DFT results

PBEsol+D3(BJ) run on monoclinic Cd3Zn3SeTe5 in P2/m, at 1.5 GPa finished: density of electronic states g(E) within roughly 0.4 eV on either side of the Fermi level = 0.368 states/eV per atom
LAK run on tetragonal MoIr3Pt4 in I4/mmm finished: computed electronic band gap = 0.00 eV
PBEsol run on L12 Fe3Ga in Pm-3m finished: density of electronic states g(E) within roughly 0.2 eV on either side of the Fermi level = 0.493 states/eV per atom, ⟨v_F⟩ = 2.787 10⁵ m/s, spin polarization near the Fermi level = -22.66 %, largest atomic spin magnetic moment = 2.370 Bohr magnetons [experiment: Fe3Ga (Fm-3m): ordered moment = 1.5 μB (for Fe, 298 K, site A)]
HSE06+D3(BJ) run on monoclinic C4S6 in P21/c finished: computed E_g^dir = 2.225 eV
r²SCAN run on trigonal RbAlSe2O8 in P-3m1, at 4 GPa finished: cell parameter a = 5.216 Å, c = 7.251 Å, mass density = 3.873 g/cm³, mean NN distance = 1.751 Å, smallest first-neighbour distance of oxygen = 1.614 Å, distance from oxygen to the furthest atom in its first coordination sphere = 1.635 Å
PBEsol run on rhombohedral MgGaSbS in R3m finished: cell volume per atom = 26.0 Å3/atom
RPA@r2SCAN run on cubic ordered Hf0.5Zr0.5Co2 in F-43m finished: enthalpy of formation = -0.27 eV/atom
PBEsol run on trigonal Ca2BiI in P3m1 finished: Hill shear modulus = 5.08 GPa, E_Hill = 14.30 GPa, stiffness matrix element C11 = 40.66 GPa, stiffness matrix element C12 = 16.39 GPa, stiffness matrix element C13 = 17.96 GPa